Calculated properties

According to RPBE ΔSCF on r2SCAN+rVV10 geometries, an F atom (bonded to 2 Cu of the surface; one of 2 alike) of reacted NF3 (split into FN (on Cu) and 2 × F (on Cu)) on bare Cu(100) (coverage 0.99 per nm²) (remark: not checked against measurements; other products may be lower) has a BE(F 1s) + Φ(adsorbate-free surface) − BE(F 1s, F bonded to N in NF3 gas) of -7.40 eV.
According to ωB97M-V//ωB97X-D3(BJ), the gas-phase protolytic ligand exchange SiF(CH3)2(N(CH3)2) + HF → SiF2(CH3)(N(CH3)2) + CH4 has a ΔH_rxn at 298 K of -156.3 kJ mol⁻¹, a reaction free energy ΔG at 100 °C and 1 bar of -156.8 kJ mol⁻¹, a reaction free energy ΔG at 200 °C and 1 bar of -156.6 kJ mol⁻¹, a reaction free energy ΔG at 300 °C and 1 bar of -156.3 kJ mol⁻¹ and a reaction free energy ΔG at 400 °C and 1 bar of -155.7 kJ mol⁻¹.
At the DFT (r2SCAN) level, the Hf–vacancy complex (HfAl–VAl) in alpha-Al2O3 (most favourable atomic arrangement for each defect charge) (remark: the supercell may bias an open shell's anisotropy; not checked against measurements) shows a rate of change of formation energy with (001) in-plane biaxial tensile strain at charge 0 of -203 meV/%, a strain sensitivity of the defect formation energy under [100] uniaxial tensile stress, signed minimum over orientations (q = 0) of -103 meV/% and a dE_f/dε for uniaxial stress ∥ [100] (ε > 0 in tension, q = 0, max. over orientations) of -23 meV/%.
According to rev-vdW-DF2, an atomic I adsorbate on the Si termination of NbSi2(10-12) after preadsorption of O to an areal density of 11.7 atoms/nm² (lateral cell area: 1.53 nm²) (remark: this method missed its lab check on clean surfaces; the surface itself rearranges; the layer rearranges into a higher form than its reference, and a lower one may exist; the layer has a lower arrangement that the search missed; may include a further rebuilding of the surface) has an Ead (negative = bound) of -2.08 eV and a coverage-induced change in adsorption energy from the clean surface (positive if weaker) of 0.73 eV.
At the DFT (r2SCAN) level, AlN (P63mc) with S on 2.78% of the N sites (1.3×10²¹ cm⁻³) (periodic array of neutral dopants, at the undoped r2SCAN lattice, a competing form, site symmetry 3m) (remark: not checked against measurements) shows an energy relative to the preferred form with site symmetry m of 0.53 eV, an average distance from S to its nearest neighbors of 2.231 angstrom, a shortest S nearest-neighbor distance of 2.225 angstrom, a maximum nearest-neighbour distance of S of 2.247 angstrom, a deviation of the sulfur position from the ideal site of 0.00 angstrom and a total magnetization per dopant atom of 0.93 Bohr magnetons.
According to r2SCAN ΔSCF on r2SCAN+rVV10 geometries, a Zr atom (bonded to 3 N and 5 C, and to O of the surface) of intact adsorbed ZrCp(NMe2)3 on dehydrated a-SiO2 surface carrying free OH groups (1.4 per nm²) alongside strained, exposed Si atoms (coverage = 0.69/nm2) (remark: not checked against measurements; one small patch, and a learned potential made the glass; the surface is metastable, as it has a lower form; partly dissociated, with a bond stretched by over 18%; at best metastable, as a reacted form is lower; less sure for a transition metal in a compound) has a core-electron binding-energy shift, Zr 3d5/2, relative to Zr bonded to 3 N and 5 C in ZrCp(NMe2)3 gas of 2.07 eV, an initial-state part of the Zr 3d5/2 shift (relative to Zr bonded to 3 N and 5 C in gaseous ZrCp(NMe2)3) of 2.75 eV and a final-state (screening) part of the Zr 3d5/2 shift (relative to Zr bonded to 3 N and 5 C in gaseous ZrCp(NMe2)3) of -0.68 eV.
According to ωB97M(2) with measured sublimation enthalpies and rev-vdW-DF2's formation energy of the solid, the reaction 3 NiCp(NO)(g) + AlCl3(g) → Ni3Al(s) + 6 C2H2(g) + 3 CO(g) + 3/2 N2(g) + 3 HCl(g) (remark: the same calculation in ωB97M-V missed its lab check) has a ΔrH(298 K) of 9.35 eV.
At the r2SCAN+rVV10 level, the reaction Si-C + HBr → Si-Br + H-C of one molecule with one Si-C bond in non-crystalline SiC hydrogenated to 42 at.% H (cell formula Si40C44H60) (single 1.88 Å Si–C bond, a low-TS choice, attacked Si linked to 3 C and 1 Si, leaving C linked to 2 H and 2 Si at angles of 111°, 111° and 112° to the bond) (remark: not checked against measurements; the glass is a bond-switching model) shows a ΔE(free molecule + empty glass → pre-reaction complex) of -0.29 eV.
At the PBEsol on HSE06 geometries level, vanadium at the Hf position in monoclinic HfO2 (charge -1, spin 1, about C1 symmetry, nucleus: O with 3 Hf at 2.12 to 2.18 Å and 1 V at 2.30 Å, 2.3 Å from the atom with the most spin) shows an isotropic ¹⁷O hyperfine constant A_iso of 1.60 MHz, a uniaxial hyperfine constant b of the oxygen-17 nucleus (A∥ = a + 2b) of 1.24 MHz, a quadrupolar coupling constant χ of oxygen-17 of -0.49 MHz and an atomic spin population (Voronoi partitioning) of 0.000 electrons.
At the optB86b-vdW on r2SCAN geometries level, Ge dissolved in TiC (space group Fm-3m) (element-rich limits at μi = μi(pure element) or where a vacancy formation energy reaches zero, other compounds neglected) (remark: the same calculation in r2SCAN missed its lab check) shows an activation energy for C-vacancy-mediated diffusion at equilibrium under Ti-rich conditions, referenced to the most stable site of 2.57 eV and a C-rich equilibrium activation enthalpy of diffusion via V_C, with its most stable site as the zero of energy of 3.43 eV.
According to ωB97M-V/C-PCM//B3LYP-D4, the breaking of the Si-O bond in a cluster model of SiO2, Si(OH)3-OSi(OH)3, by H3PO4 with H3O⁺ participation in the aqueous phase (explicit solvation by 3 extra waters, 1 molar etchant in preassociated form, associative channel, distinct from the lowest channel identified) (remark: this method missed its lab check) has a Gibbs free energy barrier at 25 °C (largest rise from the reactants or any preceding minimum) of 77.6 kJ mol⁻¹.
At the LAK on r2SCAN geometries level, an O atom (bonded to 3 In and 1 Zn; 3.06 Å from the defect) at an O vacancy holding one H (charge +1; as H on metal; the missing O was bonded to 2 In and 2 Zn; nearest metals Zn at 1.9 Å, In at 2.1 Å, Zn at 2.6 Å, In at 3.0 Å and In at 3.6 Å) in amorphous indium zinc oxide with an atomic In:Zn ratio of 1:1 (remark: such values missed their lab check; a learned potential made the glass) shows a nuclear quadrupole coupling constant C_Q of ¹⁷O of -1.67 MHz.
According to r2SCAN+rVV10, a surface N atom (bonded to 2 Si, and to Si of the adsorbate; 0.2 Å below the adsorbate-free surface's top heavy atom) beside reacted SiMe3(NHSiMe3) (split into C5H16NSi2 (on N and Si) and CH3 (on Si)) on bare β-Si3N4 (0001) surface (coverage = 0.67/nm2) (remark: the surface is metastable, as it has a lower form; other products may be lower) has a shortest N-Si bond distance of 1.74 angstrom, a d_max(N–Si) of 1.77 angstrom and a bond length between surface N and adsorbate Si of 1.75 angstrom.
At the BEEF-vdW on rescaled rev-vdW-DF2 geometries level, C in-diffusion at the Ru/Si-terminated CsCl-type RuSi(110) surface (C areal density 1.4 nm⁻², from the energetically preferred site in the top 2.15 Å to that 2.15–4.3 Å below the surface) (remark: not checked against measurements; not the effective barrier, as the route passes a lower minimum that would trap the atom) shows a saddle-point energy relative to the initial site, ZPE not included of 1.98 eV.
According to rev-vdW-DF2, Al(N(CH3)2)2(acac) adsorbed on Al/Cu-terminated η2-CuAl(001) (axes b < c < a) (acac: acetylacetonate) has a shortest bond between an Al atom of the adsorbate and an Al atom of the surface of 2.96 angstrom, a shortest O–Al bond length between adsorbate and surface of 1.81 angstrom, a shortest C–Al bond length between adsorbate and surface of 2.15 angstrom, a shortest N–Al bond length between adsorbate and surface of 1.97 angstrom, a length of the longest C-C bond within the adsorbed species of 1.52 angstrom and a longest Al–O bond in the adsorbed species of 1.93 angstrom.
According to TASK, interstitial O near the interface of amorphous SiO2 on amorphous InGaZnO4 (3.7 Å into the amorphous InGaZnO4 from interface 1, bonded to 1 O at charge +2, bonded to 2 Ga + 1 In at charge -2) (remark: one site in one model; a metastable level in HSE06; the glass itself may hold the carrier; includes a wider rearrangement of the stack; the defect moves or rebonds away from this site; its depth differs with its charge; the same calculation in HSE06 missed its lab check) has a (+1/0) charge transition level above the a-InGaZnO4 VBM of 0.13 eV.
At the r2SCAN+rVV10//rev-vdW-DF2 level, the reaction CH3OH* → CH2OH* + H* on Rh(111) precovered with 11.9 O per nm² (1.01 nm² cell) (remark: the same calculation in rev-vdW-DF2 missed its lab check on clean surfaces' barriers; the barrier may be too high, as the path starts above the reactants' lowest state; the slab's lower magnetic state isn't used) shows a forward barrier Ea,fwd, referenced to the adsorbed reactant of 1.09 eV and a change in apparent activation energy relative to the clean surface, both measured from the gas phase of 0.24 eV.
According to DFT (r2SCAN), a Ga atom (with a share of the trapped electrons; neighbours O at 1.82, 1.87 and 1.99 Å; nearest metal In at 2.71 Å; 1.54 Å from the defect) at an O vacancy (charge 0; the missing O was bonded to 2 In and 1 Ga; nearest metals Ga at 1.5 Å, In at 1.7 Å, In at 2.5 Å, Ga at 2.8 Å and Zn at 3.1 Å) in amorphous In-Ga-Zn oxide (In:Ga:Zn = 2:3:1) (remark: not checked against measurements; a learned potential made the glass; with the core hole its sign may differ) has an initial-state contribution to the Ga 1s binding energy shift from the average over Ga atoms in the defect-free film of 0.28 eV and an initial-state ΔBE(Ga 1s) vs. the same atom without the defect of 0.41 eV.
At the HSE06 ΔSCF on r2SCAN geometries level, the Ga–vacancy complex (GaMg–VO) in periclase (MgO) (charge -1, atom: Ga with 5 O at 2.31 to 2.49 Å and 8 Mg at 2.86 to 2.98 Å, part of the defect) (remark: such values missed their lab check, which had only other elements) shows a Ga 2p XPS chemical shift vs. Ga on the Mg site (q = +1) of -3.18 eV.
At the optB88-vdW//rev-vdW-DF2 level, *HCOOH → *HCOO + *H on CO*-precovered Ir(111), 3.9 CO* nm⁻² (lateral cell area: 1.03 nm²) (remark: the same calculation in rev-vdW-DF2 missed its lab check on clean surfaces' barriers) shows a forward barrier Ea,fwd, referenced to the adsorbed reactant of 0.47 eV, a reverse activation energy relative to the separately adsorbed products of 0.90 eV and a change in apparent activation energy relative to the clean surface, both measured from the gas phase of 0.15 eV.
At the ωB97X-D3(BJ) level, Al(CH3)2Cl + BCl3 → Al(CH3)Cl2 + BCl2CH3 (gas-phase ligand exchange) shows a distance between the Al and C atoms of the reacting bond in the first reactant of 1.94 angstrom, a Mayer's bond order for the reacting aluminum-carbon bond in the first-listed reactant of 1.10, an Al Hirshfeld charge (first reactant) of 0.58 e, a length of the reacting B–Cl bond in the second reactant of 1.74 angstrom, a second-reactant Mayer bond order for the B–Cl bond that undergoes reaction of 1.33 and a B Hirshfeld charge (reactant 2) of 0.16 e.
According to DFT-PBEsol, diffusion of the pair of substitutional Sb and a vacancy on Si sites along the (112)[1-10] symmetric tilt grain boundary in C11b WSi2 (remark: not checked against measurements) has a ΔEm ([1-10]) of 3.22 eV, a ΔEm ([11-1]) of 4.41 eV, a migration barrier along the easiest direction, referenced to bulk of 2.16 eV and a migration barrier in the easiest direction minus the bulk's, plus the segregation energy of -1.05 eV.
According to r2SCAN with a full core hole, an O atom (neighbours Ga at 1.88 Å (which has 4 O), Zn at 1.98 Å (4 O), Zn at 2.15 Å (5 O), In at 2.23 Å (6 O)) in amorphous mixed oxide of indium, gallium and zinc in the atomic proportions 2:1:1 (non-defective cell, melt-quench realization 8, spectrum broadened by 1 eV, photon energies calibrated using the experimental ZnO peak) (remark: not checked against measurements; a learned potential made the glass) has an O K-edge XANES peak height (absolute cross section, peak 1 of 3) of 1.21 Mb, an absolute height of the 2nd of 3 peaks in the oxygen K-edge absorption spectrum of 1.01 Mb and an O K-edge NEXAFS cross section at the 3rd of 3 maxima of 0.52 Mb.
At the rev-vdW-DF2 level, Hf(HBr)(NH2)Br3(a) → Hf(NH2)Br3(a) + HBr(a), HfN(100), Hf/N termination (remark: this method missed its lab check; freeing the products takes more than this barrier; a reactant or product has no intact minimum) shows a forward barrier Ea,fwd, referenced to the adsorbed reactant of 0.17 eV.